- α-quartz SiO2 (P3221), interstitial Cu atom adjacent to Ge substituting for Si, charge +2, spin 1/2, about C1 symmetry, nucleus: Ge with 4 O at 1.68 to 1.81 Å, part of the defect, 2.84 Å from the atom with the most spin: HSE06 (remark: the isotropic part lacks core polarization) isotropic ⁷³Ge hyperfine coupling a 1.91 MHz, axial ⁷³Ge hyperfine coupling b (A∥ = a + 2b) 0.07 MHz
- wurtzite AlN, Hf substituting for Al adjacent to Ge substituting for Al, charge -1, spin 1/2, about Cs symmetry, nucleus: Ge with 3 N at 1.99 to 2.00 Å and 1 Hf at 2.59 Å, part of the defect, 2.59 Å from the atom with the most spin: DD-PBE0 on HSE06 geometries (remark: the isotropic part lacks core polarization) isotropic ⁷³Ge hyperfine coupling a 74.7 MHz, axial ⁷³Ge hyperfine coupling b (A∥ = a + 2b) -5.88 MHz
- diamond-cubic Ge, interstitial vanadium atom, at the measured lattice, charge +2, spin 3/2, about Td symmetry, nucleus: Ge with 4 Ge at 2.45 to 2.52 Å and 1 V at 2.86 Å, 2.86 Å from the atom with the most spin, mean of 6 alike: DD-PBE0 on HSE06 geometries (remark: the isotropic part lacks core polarization) isotropic ⁷³Ge hyperfine coupling a 0.06 MHz, axial ⁷³Ge hyperfine coupling b (A∥ = a + 2b) -1.20 MHz
- rutile GeO2, Ir substituting for Ge, charge 0, spin 1/2, about D2h symmetry, nucleus: Ge with 6 O at 1.88 to 1.91 Å, 3.44 Å from the atom with the most spin, mean of 4 alike: PBEsol on HSE06 geometries (remark: the isotropic part lacks core polarization) isotropic ⁷³Ge hyperfine coupling a 1.31 MHz, axial ⁷³Ge hyperfine coupling b (A∥ = a + 2b) -0.03 MHz
- zinc-blende Si0.5Ge0.5, Tc substituting for Si, an ordered alloy, charge 0, spin 1/2, about D2d symmetry, nucleus: Ge with 3 Si at 2.40 to 2.41 Å and 1 Tc at 2.42 Å, 2.42 Å from the atom with the most spin, mean of 4 alike: r2SCAN on HSE06 geometries (remark: the isotropic part lacks core polarization) isotropic ⁷³Ge hyperfine coupling a 14.3 MHz, axial ⁷³Ge hyperfine coupling b (A∥ = a + 2b) 1.17 MHz
- sapphire (Al2O3), Ge substituting for Al adjacent to Cl substituting for O, charge +1, spin 1/2, about C1 symmetry, nucleus: Ge with 5 O at 1.83 to 2.21 Å and 1 Cl at 2.38 Å, part of the defect and with the most spin: DD-PBE0 on HSE06 geometries (remark: this charge is never the stable one; the isotropic part lacks core polarization) isotropic ⁷³Ge hyperfine coupling a -1556 MHz, axial ⁷³Ge hyperfine coupling b (A∥ = a + 2b) -2.22 MHz
- wurtzite GaN (P63mc), Ge on Ga's site next to Li on Ga's site, charge 0, spin 1/2, about Cs symmetry, nucleus: Ge with 4 N at 1.83 to 1.89 Å, part of the defect, 5.12 Å from the atom with the most spin: PBEsol on HSE06 geometries (remark: the isotropic part lacks core polarization) isotropic ⁷³Ge hyperfine coupling a 0.19 MHz, axial ⁷³Ge hyperfine coupling b (A∥ = a + 2b) -0.10 MHz
- C (Fd-3m), Ge on C's site next to O on C's site, charge -1, spin 1/2, about C1 symmetry, nucleus: Ge with 1 O at 1.71 Å and 4 C at 1.81 to 2.24 Å, part of the defect, 2.57 Å from the atom with the most spin: PBEsol on HSE06 geometries (remark: the isotropic part lacks core polarization) isotropic ⁷³Ge hyperfine coupling a 5.20 MHz, axial ⁷³Ge hyperfine coupling b (A∥ = a + 2b) 0.41 MHz